First-principles data

* second transition state in the aqueous cleavage of the Si-H bond of Si(BH3⁻)(SiH3)(OH)-H (a cluster model of silicon with boron) by HF, 3 further explicit waters, etchant at 1 mol/L, associative path; at this point: Si-H breaks and 3 H transfers: B3LYP-D4/C-PCM Si–H distance to the leaving group 1.647 Å, imaginary-mode frequency ν_i (magnitude) 583 1/cm
* second transition state in the aqueous cleavage of the Si-H bond of Si(OSiH3)3-H (a cluster model of silicon's native oxide) by water (helped by NH3), 3 further explicit waters, etchant at 1 mol/L, associative path; at this point: Si-H breaks and H transfer: B3LYP-D4/C-PCM Si–H distance to the leaving group 1.936 Å, imaginary-mode frequency ν_i (magnitude) 967 1/cm
* Si(OSiH₃)(SiH₃)(OH)-H(aq), dash indicates the target bond, before onset of attack: B3LYP-D4/C-PCM Si–H distance to the leaving group 1.478 Å
* intermediate in the aqueous cleavage of the Si-H bond of Si(OH)-H on an edge of a ten-atom cage cut from silicon and capped with H, as on a (100) face (a cluster model of silicon) by water, 3 further explicit waters, in pure water, associative path; at this point: adduct: B3LYP-D4/C-PCM Si–H distance to the leaving group 1.502 Å
* the second transition state in the aqueous cleavage of the Si-H bond of SiH(SiH3)2-H (a cluster model of silicon) by F⁻, 3 further explicit waters, etchant at 1 mol/L, associative path; at this point: Si-H breaks and H transfer: B3LYP-D4/C-PCM Si–H distance to the leaving group 2.118 Å, imaginary-mode frequency ν_i (magnitude) 303 1/cm
* the gas-phase ligand exchange SiH2Cl2 + SiH2I2 → SiHCl2I + SiH3I: ωB97X-D3(BJ) d(Si-H) for the reacting bond of reactant 1 1.47 Å, MBO of the reacting Si–H bond in reactant 1 0.94, Si Hirshfeld charge (first reactant) 0.35 e, second reactant's reacting Si–I bond length 2.41 Å, Mayer bond order of the reacting Si-I bond in the second reactant 1.18, q(Si) (Hirshfeld, second reactant) 0.24 e
* gaseous SiH3I: PBE0-D3(BJ) Si-L bond length (L bound through H) 1.480 Å, Si-L bond length (L bound through I) 2.440 Å, intrinsic atomic orbital charge on the central Si 0.50 e, q(Si) of the central atom from Bader analysis 2.59 e
* the second transition state in the aqueous cleavage of the Si-H bond of Si(SiH3)3-H (a cluster model of silicon) by HF2⁻, 3 further explicit waters, etchant at 1 mol/L, associative path; at this point: Si-H breaks and H transfer: B3LYP-D4/C-PCM Si–H distance to the leaving group 1.927 Å, imaginary-mode frequency ν_i (magnitude) 335 1/cm
* gaseous SiH2(OtBu)⁻, singlet, anion of: (tert-butoxo)dihydridosilicon: ωB97X-D3(BJ) silicon–hydrogen distance (centre to ligand) 1.556 Å, Si–O distance 1.749 Å, H-Si-H bond angle 92 degrees, θ(H–Si–O) 101 degrees
* second transition state in the aqueous oxidation of the Si-H bond of Si(OH)3-H by HO2⁻, 3 further explicit waters, etchant at 1 mol/L, multistep oxidation; at this point: H-O forms, Si-H breaks, O-O breaks and H transfer: B3LYP-D4/C-PCM Si–H distance to the leaving group 1.617 Å, imaginary-mode frequency ν_i (magnitude) 682 1/cm
* intermediate in the aqueous cleavage of the Si-H bond of Si(SiH3)F2-H (a cluster model of silicon) by water, 3 further explicit waters, in pure water, associative path; at this point: adduct: B3LYP-D4/C-PCM Si–H distance to the leaving group 1.484 Å, new Si–O bond length 1.715 Å, angle between the newly formed bond and the leaving-group bond 118 degrees
* reactant complex of the gas-phase oxidative addition Mo(CH2CHCH2)Cp(CO) + SiH2Cl2 → MoH(CH2CHCH2)(SiHCl2)Cp(CO), spin singlet: ωB97X-D3(BJ) Si-H bond length (bond that breaks during the reaction) 1.47 Å, MBO(Si–H) for the bond broken during the reaction 0.94, d(Mo–Si) for the bond formed by the reaction 3.42 Å, Mayer bond order of the Mo–Si bond formed in the reaction 0.08, d(Mo–H) for the bond formed by the reaction 3.50 Å, Mayer bond order of the Mo–H bond formed in the reaction 0.00
* the first transition state in the aqueous cleavage of the Si-H bond of Si(SiH3)(OH)2-H (a cluster model of silicon) by OH⁻, 3 further explicit waters, etchant at 1 mol/L, associative path; at this point: Si-O forms: B3LYP-D4/C-PCM Si–H distance to the leaving group 1.504 Å, imaginary-mode frequency ν_i (magnitude) 150 1/cm, Si-O distance (forming bond) 2.412 Å, forming bond–leaving group bond angle 177 degrees
* the second intermediate in the aqueous cleavage of the Si-H bond of Si(AsH2)(SiH3)(OH)-H (a cluster model of silicon with arsenic) by OH⁻, 3 further explicit waters, etchant at 1 mol/L, associative path; at this point: with the bond broken and a new group on the center: B3LYP-D4/C-PCM Si–H distance to the leaving group 3.406 Å
* gaseous SiH(OEt)2, name: diethoxohydridosilicon: ωB97X-D3(BJ) silicon–hydrogen distance (centre to ligand) 1.501 Å, min. Si-O distance (centre to ligand) 1.638 Å, longest Si–O distance from the central atom to a ligand 1.650 Å, θ_min(H–Si–O) 106 degrees, largest ∠H–Si–O 110 degrees, O-Si-O bond angle 108 degrees
* second transition state in the aqueous oxidation of the Si-H bond of SiHF2-H by HO2⁻, 3 further explicit waters, etchant at 1 mol/L, multistep oxidation; at this point: 2 H transfers: B3LYP-D4/C-PCM Si–H distance to the leaving group 1.477 Å, imaginary-mode frequency ν_i (magnitude) 874 1/cm
* gaseous SiHFBrI⁻, doublet, anion of: bromofluoroiodosilane: ωB97X-D3(BJ) Si–H distance 1.494 Å, Si–F distance 1.630 Å, Si–Br distance 2.415 Å, Si–I distance 2.702 Å, θ(Br–Si–F) 97 degrees, θ(Br–Si–H) 97 degrees
* gas-phase proton-transfer reaction SiHCl₃ + (CH₃)₂NNH₂ → SiCl₃NHN(CH₃)₂ + H₂: ωB97X-D3(BJ) d(Si-H) for the reacting bond of reactant 1 1.47 Å, MBO of the reacting Si–H bond in reactant 1 0.94, Si Hirshfeld charge (first reactant) 0.35 e, second reactant's reacting H–N bond length 1.01 Å, Mayer bond order of the reacting H-N bond in the second reactant 0.99
* second intermediate in the aqueous cleavage of the Si-H bond of SiF3-H by F⁻, 3 further explicit waters, etchant at 1 mol/L, associative path; at this point: adduct: B3LYP-D4/C-PCM Si–H distance to the leaving group 1.493 Å, new Si–O bond length 2.007 Å, angle between the newly formed bond and the leaving-group bond 86 degrees
* first transition state in the aqueous cleavage of the Si-H bond of Si(OH)F2-H by water, 3 further explicit waters, in pure water, associative path; at this point: Si-O forms: B3LYP-D4/C-PCM Si–H distance to the leaving group 1.460 Å, imaginary-mode frequency ν_i (magnitude) 100 1/cm, Si-O distance (forming bond) 2.300 Å, forming bond–leaving group bond angle 77 degrees
* second transition state in the aqueous cleavage of the Si-H bond of SiH(GeH3)F-H (a cluster model of SiGe) by F⁻, 3 further explicit waters, etchant at 1 mol/L, associative path; at this point: Si-O forms, Si-H breaks and 2 H transfers: B3LYP-D4/C-PCM Si–H distance to the leaving group 2.072 Å, imaginary-mode frequency ν_i (magnitude) 576 1/cm
* second intermediate in the aqueous cleavage of the Si-H bond of SiHF2-H by OH⁻, 3 further explicit waters, etchant at 1 mol/L, associative path; at this point: with the bond broken and a new group on the center: B3LYP-D4/C-PCM Si–H distance to the leaving group 3.776 Å, new Si–O bond length 1.596 Å, angle between the newly formed bond and the leaving-group bond 75 degrees
* gas-phase abstraction from SiH₄ by atomic bromine to form SiH₃ and HBr: ωB97X-D3(BJ) d(Si-H) for the reacting bond of reactant 1 1.48 Å, MBO of the reacting Si–H bond in reactant 1 0.96, Si Hirshfeld charge (first reactant) 0.29 e
* gaseous SiHBr3⁺, doublet, cation of: tribromosilane: ωB97X-D3(BJ) Si–H distance 1.461 Å, min. Si-Br distance (centre to ligand) 2.123 Å, longest Si–Br distance from the central atom to a ligand 2.244 Å, smallest Br–Si–Br bond angle 80 degrees, largest angle subtended at Si by two Br atoms 115 degrees, θ_min(Br–Si–H) 112 degrees